{"formula": "Na2CaPbCl6", "sg": "R3", "case": "substitutional selenium on the chlorine site (site 2 of 2), 1 of 18 replaced", "xc": "r2SCAN", "substitution energy E_sub [eV]": 3.01}
{"formula": "Ga4SnSb2Se", "sg": "I-42m", "case": "As substituting for Sb, 1 in 10", "xc": "HSE06", "substitution energy E_sub [eV]": -0.37}
{"formula": "Heusler MgNi2In", "sg": "Fm-3m", "case": "Pb substituting for Mg, 1 in 8", "xc": "r2SCAN", "remark": "doubtful", "substitution energy E_sub [eV]": 1.29}
{"formula": "Ca3Ni7B2", "sg": "C2/m", "case": "Ag substituting for Ni (12-fold site), 1 in 21", "xc": "r2SCAN", "substitution energy E_sub [eV]": 1.10}